Task: estimate the HSE06 result for F-doped amorphous In-Ga-O (one F_O, In:Ga = 3:1) (at an O site originally bonded to Ga at 1.95 Å, In at 2.14 Å, In at 2.26 Å, In at 2.45 Å) (remark: a learned potential made the glass; not checked against measurements; one site in one model; includes a lasting rearrangement of the glass).
Answer: Fermi level, counted upwards from the conduction band minimum, at which the ion takes two electrons and parts into a neutral O vacancy and a distant ion (charge +1) 0.98 eV